Computed values

1. H_i near a-SiO2 on β-Ga2O3(010), distance to interface 2 = 0.6 Å, in a-SiO2, CN(O) = 1 at q = +1, CN(Ga) = 1 at q = -1: TASK (remark: one site in one model; a metastable level in HSE06; the same calculation in HSE06 missed its lab check) charge transition level (CTL) 0/-1 with the β-Ga2O3 VBM set to zero 1.08 eV
2. cubic Sc2O3, Ta_Sc defect, 24d Wyckoff site with 6 oxygen neighbors, average site–O distance 2.12 Å: DD-RSH-CAM highest stable charge q 2 e, q_min (lowest stable charge state) -3 e
3. reactant complex of the gas-phase protolysis Ru(acac)2(CO)2 + HCl → Ru(acac)Cl(CO)2 + Hacac, singlet; Hacac: acetylacetone (enol), acac: acetylacetonate: ωB97X-D3(BJ) interatomic distance R(Ru-O) for the bond cleaved during the reaction 2.05 Å, Ru-O Mayer bond order (bond broken by the reaction) 0.86, interatomic distance R(H-Cl) for the bond cleaved during the reaction 1.31 Å, H-Cl Mayer bond order (bond broken by the reaction) 0.91, Ru-Cl bond distance (bond that forms during the reaction) 4.47 Å, MBO of the Ru–Cl bond that forms in the reaction 0.00
4. interstitial H near the Al2SiO5/GaN(0001) interface, 2.3 Å from interface 2 into the amorphous Al2SiO5 layer, N-polar GaN(000-1) in contact with a-Al2SiO5, +1 charge state bonded to 2 O, -1 charge state bonded to 1 Al: HSE (remark: one site in one model; one charge is only metastable; the H stays a proton, with its electrons on the stack's own atoms; this method missed its lab check; includes rebonding) optical (vertical) defect level for charge 0 → +1, referenced to the valence band edge of GaN 1.94 eV, relaxation energy after the vertical transition from charge 0 to +1 2.35 eV, ΔQ (+1/0) 8.6 amu^½ Å
5. CH3F/Rh(100) adsorption system: rev-vdW-DF2 change in zero-point energy upon adsorption 0.02 eV, Bader charge on the adsorbate (net) -0.03 e, ΔΦ_ads at an area of 1.16 nm² per adsorbate -0.47 eV, largest harmonic frequency of the adsorbed species 3049 1/cm
6. Mo3Si [Pm-3n]: r²SCAN (remark: not checked against measurements) area-normalized bulk ballistic conductance G_bal/A along [110] at 300 K 0.781 ×10¹⁵ S/m²
7. α-quartz SiO2 [P3221], Mg_Si–Na_i center, charge 0, spin 1/2, about C1 symmetry, nucleus: Mg with 4 O at 1.82 to 1.97 Å, part of the defect, 1.97 Å from the atom with the most spin: r2SCAN on HSE06 geometries (remark: the isotropic part lacks core polarization) A_iso(²⁵Mg) 3.46 MHz, b(²⁵Mg) = (A∥ − a)/2 0.13 MHz
8. adsorbed niobium cluster of 2 atoms on clean GaAs(110), lowest-energy geometry found, no chemical reaction with the support: HSE06+D3(BJ)//r2SCAN+rVV10 (remark: the same calculation in r2SCAN+rVV10 missed its lab check; an atom lies within the surface; rests on an intact structure that is metastable against reacting with the surface) cluster binding energy per atom vs. separated adatoms on the surface (positive = bound) 0.44 eV, detachment energy of one atom to an isolated adatom 0.88 eV, binding energy per atom relative to free atoms (positive = bound) 4.87 eV
9. amorphous phase of GeSe2, reaction Ge-Se + NH3 → Ge-NH2 + H-Se of one molecule with one Ge-Se bond, for one representative 2.4 Å Ge–Se bond, attacked Ge coordinated by 4 Se, leaving Se by 2 Ge, Ge–Se–Ge angle 101°: r2SCAN on r2SCAN+rVV10 geometries (remark: not checked against measurements; a learned potential made the glass) reactant complex energy with respect to the isolated molecule and the empty glass 0.60 eV
10. rutile GeO2, Ir_Ge defect, charge +1, spin 1, about D2h symmetry, nucleus: Ir with 6 O at 1.92 to 1.93 Å, part of the defect and with the most spin: DD-PBE0 on HSE06 geometries (remark: transition-metal guests' couplings missed their lab check; the orbital term is left out, and may be large; the isotropic part lacks core polarization) anisotropic ¹⁹³Ir hyperfine constant b (A∥ = a + 2b) 10.6 MHz
11. a bilayer of α-In2Se3-type In2S3 (fourfold side down) on α-In2Se3-type In2S3 (fourfold side up) in AcBbA BcCaB stacking, under a vertical pressure of 2 GPa, sites lettered from the bottom, anions in capitals: rev-vdW-DF2 (remark: not checked against measurements; a layer's own planes slip at some shifts, so it may keep its form only by symmetry) vertical separation between the closest atomic planes of neighboring layers 2.681 Å, electrostatic potential difference (vacuum above minus vacuum below) 16.0 mV, in-plane rigid-layer mode frequency 21.2 1/cm, rigid-layer LBM frequency 36.6 1/cm, atom-averaged electrostatic potential of the upper layer minus that of the lower layer 16.4 mV
12. the reaction MoH2Cp2* → MoH2(cyclo[CCHCHCHCH])(Cp)* + H* on Mo(321) precovered with 1.8 (Cp) per nm², 1.67 nm² cell: optB88-vdW//rev-vdW-DF2 (remark: the same calculation in rev-vdW-DF2 missed its lab check on clean surfaces' barriers; an adsorbate's ring lies on the surface, and has nearly left its metal; an adsorbed state may be short-lived; it may split as it lands) ETS − EIS, with the adsorbed reactant as initial state 0.69 eV
13. hexagonal La2O3 [P-3m1], F on O's site next to Zr on La's site, charge -1, spin 1/2, on the O site with 6 La at a mean 2.73 Å, about C1 symmetry, nucleus: F with 5 La at 2.61 to 2.93 Å and 2 O at 2.94 to 2.98 Å, part of the defect, 2.77 Å from the atom with the most spin: r2SCAN on HSE06 geometries (remark: the cell is far too small for this state; in a test radical the isotropic part was over 25% off the all-electron value) a_iso(¹⁹F) 4.69 MHz, anisotropic ¹⁹F hyperfine constant b (A∥ = a + 2b) 0.84 MHz
14. Pca2_1 HfO2 (111) slab in vacuum (10 cation layers), polar axis [001], no adsorbates: r2SCAN+rVV10 (remark: not checked against measurements; the k-mesh can miss a band edge) ionization energy (IE) of the surface toward which the polarization points 2.59 eV, ionization energy (IE) at the face with negative polarization charge 7.25 eV, P+ surface electron affinity 2.20 eV, electron affinity of the negative polar surface 6.86 eV, calculated energy gap (counting any surface states) 0.39 eV
15. O vacancy holding one H in amorphous In-Sn oxide (In:Sn = 1:1), averaged over sites: r²SCAN (remark: a learned potential made the glass; not checked against measurements) Ea,min of the single hop from H on metal to hydroxyl, q = +1 0.79 eV
16. bare 4H-SiC(11-20), C atom (bonded to 3 H and N; the higher in binding energy of 2 such) of intact adsorbed SiMe3(NMe2), coverage 0.93 per nm²: HSE06 ΔSCF on r2SCAN+rVV10 geometries (remark: not checked against measurements; at best metastable, as a reacted form is lower) C 1s core-electron binding energy (CEBE) relative to that of C with 3 H and one N as bonded neighbours in the free Me3SiNMe2 molecule 0.16 eV
17. splitting of CH3CCHCCH2* into CH2CCHC* + CH3* on the mixed cobalt/silicon-terminated CoSi2(110) surface: harmonic transition-state theory on r2SCAN+rVV10//rev-vdW-DF2 (remark: the same calculation in rev-vdW-DF2 missed its lab check on barriers) decadic logarithm of the forward rate coefficient in s⁻¹ at 200 °C -5.3, decadic logarithm of the forward rate coefficient in s⁻¹ at 300 °C -2.0, decadic logarithm of the forward rate coefficient in s⁻¹ at 400 °C 0.3, log10(k_rev/s⁻¹) at 300 °C, per site at unit coverages 4.5
18. amorphous In-Ga oxide (In:Ga = 1:1), Ga atom (bonded to 5 O; 3.76 Å from the defect) at an O vacancy holding one H (charge -1; as H on metal; the missing O was bonded to 3 In and 1 Ga; nearest metals Ga at 1.5 Å, In at 2.4 Å, In at 2.4 Å, In at 2.5 Å and Ga at 3.6 Å): HSE06 on r2SCAN geometries (remark: such values missed their lab check; a learned potential made the glass; it may ionize in a larger cell; metals trap two of the electrons, and in HSE06 such forms are almost never as stable as charge +1) nuclear quadrupole coupling constant C_Q of ⁷¹Ga -21.4 MHz
19. gaseous Tb(C5Me5)2(allyl), from the solid, SG I-4, 4 formula units in the primitive cell: rev-vdW-DF2 net dipole moment 1.53 D, average terbium–carbon bond length 2.655 Å
20. monolayer PtS2 on a polar monolayer of CuBiP2S6, √3×√3 on 1×1 cells, rotated by 30°, the polar layer strained to fit, as the polar layer's dipole switches from away from PtS2 to toward it: HSE06 on r2SCAN+rVV10 geometries (remark: not checked against measurements) change in the interlayer electrostatic potential offset (mean over PtS2 atoms minus mean over polar-layer atoms) 0.350 V
21. MgZnO2 (Pmc21) with Hf on 6.25% of the Zn sites (1.3×10²¹ cm⁻³), ordered alloy, periodic array of neutral dopants, at the undoped r2SCAN lattice, no spin-orbit coupling: HSE06 on r2SCAN geometries (remark: not checked against measurements; the conduction band edge is ill-defined) shift of the lowest split CBM level upon doping -0.795 eV, spectral weight of the lowest level of the split conduction band edge 59 %, shift of the second-lowest split CBM level upon doping 0.897 eV, spectral weight of the first excited sublevel of the split conduction band minimum (CBM) 37 %
22. the gas-phase dissociation Pt(CO)2(NMe3)⁺ → Pt(CO)(NMe3)⁺ + CO: ωB97M-V//ωB97X-D3(BJ) (remark: not checked against measurements; far from the other functionals) dissociation energy (T = 0 K) 0.93 eV
23. Ag_1 on clean NiAl(110): rev-vdW-DF2 (remark: the same calculation in r2SCAN+rVV10 missed its lab check on barriers) minimum activation energy for surface diffusion by hopping 0.274 eV, Ed (hopping, second easiest direction) 0.276 eV
24. reaction Ir(hfac)(CO)2* → Ir(hfac)(CO)* + CO* on Ir(111) precovered with 4.3 C2H5 per nm², 1.61 nm² cell, hfac: hexafluoroacetylacetonate: optB88-vdW//rev-vdW-DF2 (remark: the same calculation in rev-vdW-DF2 missed its lab check on clean surfaces' barriers) ETS − EIS, with the adsorbed reactant as initial state 0.27 eV, coverage-induced shift of the transition-state energy from its clean-surface value, both relative to the gas phase 0.97 eV
25. decomposition of adsorbed CoH(PF3)4 to adsorbed CoH(PF3)3 and adsorbed PF3 on the Co(0001) surface: RPBE//rev-vdW-DF2 (remark: this method puts whole depositions too far uphill) ΔE of reaction with adsorbates at infinite separation -1.17 eV
26. porous organosilicate glass (SiCOH) with a CH3:Si ratio of 2:3 (Si27C18O45H54 model), reaction Si-O + H2S → Si-SH + H-O of one molecule with one Si-O bond, bond with min. ETS among those tested: PBE0-D3(BJ) on r2SCAN+rVV10 geometries (remark: barely checked against measurements; the glass is a bond-switching model; probably about 0.2 eV too low, to judge by coupled cluster on molecules) ETS − E(lowest state of the molecule beside the bond) 1.81 eV
27. methylated silica glass (SiCOH) with equal numbers of methyl groups and Si atoms (simulation cell Si22C22O33H66), reaction Si-CH3 + CH3OH → Si-OCH3 + CH4 of one molecule with one Si-CH3 bond, one typical bond, r = 1.84 Å, θ(Si–C–X) = 110°/111°/113°, nearest neighbors of attacked Si: 3 O and 1 C, of leaving C: 3 H and 1 Si: rev-vdW-DF2 on r2SCAN+rVV10 geometries (remark: not checked against measurements; the glass is a bond-switching model) reactant complex energy with respect to the isolated molecule and the empty glass -0.13 eV
28. reaction Ni(EtCp)2(g) + 14 HCOOH(g) → Ni(s) + 28 CO(g) + 23 H2(g): r2SCAN+rVV10//rev-vdW-DF2 (remark: this method missed its lab check, putting depositions too far uphill) ZPE-uncorrected reaction energy (electronic energies only) 37.80 eV, Gibbs reaction energy at 200 °C, all gases at 1 bar each 8.10 eV, Gibbs reaction energy at 300 °C, all gases at 1 bar each 3.16 eV, Gibbs reaction energy at 400 °C, all gases at 1 bar each -1.81 eV
29. HF + Si(OH)3(OGeF3) → Si(OH)4 + GeF4 (in water), pure water as a continuum only, non-dissociated solutes at 1 mol/L: r2SCAN-D4/SMD//B3LYP-D4 (remark: checked against only a few measurements; the continuum hydrates HF too weakly) Gibbs free energy change for the reaction at 25 °C -9.0 kJ mol⁻¹
30. InGaZnO4 (amorphous), Ga atom (bonded to 4 O; 3.27 Å from the defect) at an O vacancy with one H 2.2 Å away (charge -1; as H on metal; the missing O was bonded to 1 Ga and 2 Zn; the metals nearest to the vacant site are Zn at 1.6 Å, Ga at 1.7 Å, Zn at 1.7 Å, Zn at 2.7 Å and Zn at 3.3 Å): HSE06 on r2SCAN geometries (remark: such values missed their lab check; a learned potential made the glass; it may ionize in a larger cell; metals trap two of the electrons, and in HSE06 such forms are almost never as stable as charge +1) nuclear quadrupole coupling constant C_Q of ⁷¹Ga 16.3 MHz
31. GaN, As_N–Cd_Ga center, charge 0, spin 1/2, about Cs symmetry, nucleus: N with 3 Ga at 1.90 to 1.92 Å and 1 Cd at 2.12 Å, 3.47 Å from the atom with the most spin, mean of 3 alike: HSE ¹⁴N principal hyperfine coupling constant (smallest in magnitude) 1.68 MHz, ¹⁴N HFC principal value Aii (second largest in magnitude) 1.74 MHz, principal ¹⁴N hyperfine coupling constant of largest magnitude 12.8 MHz, core contribution to A_iso(¹⁴N) -3.67 MHz
32. monoclinic ZrO2 [P21/c], Ni_Zr defect, N↑ − N↓ equivalent to 1 μB at q = -1 and 2 μB at q = -2: r²SCAN (remark: such values missed their lab check) photoluminescence linewidth at 0 K for recombination of a conduction-band electron with the defect in charge state -1 0.58 eV